r²SCAN predicts that a hydroxyl's H at interstitial H (charge -1; with two electrons trapped on metals) in amorphous indium gallium zinc oxide with an atomic ratio of In:Ga:Zn = 3:1:1 (remark: such values missed their lab check, which had only other elements; a learned potential made the glass; most sites may ionize in a larger cell; some sites aren't minima in HSE06; most sites include a lasting rearrangement of the glass; most sites are probably less stable than at charge +1) has a size of the quadrupole coupling C_Q of ²H (mean over the 4 sites where its O is bonded to 1 In and 2 Zn) of 0.207 MHz.
r2SCAN with a full core hole gives an O atom (neighbours Ga at 1.88 Å (which has 4 O), Ga at 1.98 Å (4 O), Zn at 2.00 Å (4 O)) in amorphous oxide of Ga and Zn in the atomic ratio 5:1 (defect-free, quenched sample 8, 1 eV broadening, energy scale calibrated to ZnO's measured peak) (remark: not checked against measurements; a learned potential made the glass) a peak cross-section of the O K-edge absorption (1st of 3 peaks) of 1.35 Mb, a peak cross-section of the O K-edge absorption (2nd of 3 peaks) of 0.69 Mb and a peak cross-section of the O K-edge absorption (3rd of 3 peaks) of 0.54 Mb.
rev-vdW-DF2 predicts that the reaction SiH4* → SiH3* + H* on Si-terminated IrSi(011) (axes b < a < c) precovered with 4.4 PF3 per nm² (1.57 nm² cell) (remark: the saddle is mainly another motion than the bond's breaking) has a Si-H distance in the transition state (breaking bond) of 1.52 Å, a magnitude of the transition state's imaginary frequency (rigid slab) of 17 cm-1, a net Bader charge on the adsorbate in the transition state of 0.07 e and a zero-point correction to the forward barrier of 0.00 eV.
LAK on r2SCAN geometries predicts that an O atom (bonded to 4 Zn at 1.90 to 2.12 Å) in amorphous oxide of In and Zn in the atomic ratio 1:2 (defect-free, quenched sample 4) (remark: such values missed their lab check; a learned potential made the glass) has a quadrupole coupling C_Q of ¹⁷O of -2.92 MHz.
ωB97M-V//r2SCAN+rVV10 predicts that the reaction Ni(OCH3)2* → Ni vacancy + Ni(OCH3)2(g) at a top Ni atom (originally bonded to 5 F) on (110) facet of NiF2 (1.20 nm² cell) (remark: not checked against measurements) has a desorption energy of the etch product of 5.92 eV.
HSE predicts that Y on Ca's site in CaF2 in Fm-3m (net spin 1 μB at charge 0 and 0 μB at charge -1, in a metastable form at charge -1) (remark: one charge is never the lowest (negative U); one charge would lose its carrier to a band; from an extrapolated curve; such values missed their lab check) has a relaxation energy (charge -1, from the geometry of charge 0) of 1.13 eV and a Huang Rhys factor (charge -1, from the geometry of charge 0) of 26.
HSE predicts that Sb on Ga's site in zinc-blende GaAs in F-43m (net spin 1 μB at charge +1 and 0 μB at charge 0) (remark: such energies were too low in their lab check) has a vertical emission energy if radiative (electron capture at charge +1) of 0.10 eV, a vertical photoionization energy (electron release from charge 0) of 0.42 eV, a vertical emission energy if radiative (hole capture at charge 0) of 0.93 eV and a vertical photoionization energy (hole release from charge +1) of 1.25 eV.
harmonic transition-state theory on RPBE//rev-vdW-DF2 gives CHCOH* dissociation to CHCO* + H* at the (100) surface of rhodium a log10 of the forward rate constant in s⁻¹ (200 °C) of 3.3, a log10 of the forward rate constant in s⁻¹ (300 °C) of 5.1, a log10 of the forward rate constant in s⁻¹ (400 °C) of 6.4, a log10 of the backward rate constant in s⁻¹ (300 °C, per site at unit coverages) of 4.0 and a log10 of the reaction probability per collision from the gas (300 °C) of 0.0.
RPBE ΔSCF on r2SCAN+rVV10 geometries predicts that a surface W atom (bonded to 10 W, and to N and Ti of the adsorbate; 0.1 Å above the adsorbate-free surface's top heavy atom) beside the adsorbed product of the step Ti(NMe2)3* → Ti(NMe2)2* + NMe2* (earlier: Ti(NMe2)4 dissociates at its bond to NMe2) on clean W(110) (coverage 0.88 per nm²) (remark: its lab check passed, but had no case like this; the product may have lower forms) has a core-level W 4f7/2 binding energy (from the Fermi level, calibrated to one measured line) of 31.27 eV and a core-level W 4f7/2 binding-energy shift (relative to the substrate's own line) of -0.12 eV.
r²SCAN gives an O atom (bonded to 2 Zr at 2.17 to 2.28 Å, 1 Hf at 2.21 Å and 1 La at 2.54 Å; bonded to the added La; 4.0 Å into the orthorhombic Hf0.5Zr0.5O2 from the electrode's outer plane that the polarization points towards) at La on Hf's site (2.4 Å into the orthorhombic Hf0.5Zr0.5O2 from the electrode's outer plane that the polarization points towards) in a stack of orthorhombic Hf0.5Zr0.5O2 between W(001) electrodes (remark: one small model of the interface) a Bader charge of O (ground state) of -1.39 e and a gain of electrons on the atom with a core hole (in the bands within about 1 eV of the Fermi level) of 0.00.
r2SCAN ΔSCF on r2SCAN+rVV10 geometries gives a Ta atom (in Cl4Ta; bonded to 4 Cl, and to N of the surface) of the adsorbed product of the step TaCl5 → TaCl4* + Cl* on bare TiN(100) (coverage 0.86 per nm²) (remark: not checked against measurements; the product may have lower forms; less sure for a transition metal in a compound) a core-level Ta 4f7/2 binding-energy shift (relative to Ta bonded to 5 Cl in gaseous TaCl5, after adding the adsorbate-free surface's work function) of -7.24 eV, an initial-state part of the Ta 4f7/2 shift (relative to Ta bonded to 5 Cl in gaseous TaCl5, after adding the adsorbate-free surface's work function) of -3.72 eV and a final-state (screening) part of the Ta 4f7/2 shift (relative to Ta bonded to 5 Cl in gaseous TaCl5, after adding the adsorbate-free surface's work function) of -3.52 eV.
HSE06 on r2SCAN geometries gives an O atom (bonded to 3 Ga; 3.03 Å from the defect) at an O vacancy holding one H (charge +1; as H on metal; the missing O was bonded to 2 Ga and 2 Zn; nearest metals Ga at 2.2 Å, Zn at 2.4 Å, Ga at 2.4 Å, Zn at 2.6 Å and Ga at 3.5 Å) in amorphous oxide of Ga and Zn in the atomic ratio 2:1 (remark: such values missed their lab check; a learned potential made the glass) a quadrupole coupling C_Q of ¹⁷O of 6.52 MHz.